DFT results

Compound & Space group & Case & Theory & Remark & net magnetization [μB/atom] \\
\hline
SmScAs2 & R-3m & - & DFT-HSE06 & - & 1.25 \\
Co$_2$Fe$_2$IrNi & P2$_1$, no. 4 & 2/2 superlattice & DFT-PBEsol & doubtful & 1.34 \\
AgCl$_3$FeI & P1, no. 1 & - & DD-RSH-CAM & - & 0.83 \\
Co$_2$Fe$_2$NiPt & P6mm, no. 183 & 1/1 superlattice & PBEsol+SOC & - & 1.53 \\
InCrFCl2 & P4/mmm & - & DFT-PBEsol & - & 0.80 \\
CoGa$_2$MgSr & P4/mmm, no. 123 & - & HISS & doubtful & 0.23 \\
Co$_8$IrRh & P2$_1$/m, no. 11 & 2/2 superlattice & DFT-PBEsol & - & 1.34 \\
Ni$_4$Ti & R$\bar{3}$m, no. 166 & - & r2SCAN+rVV10 & - & 0.42 \\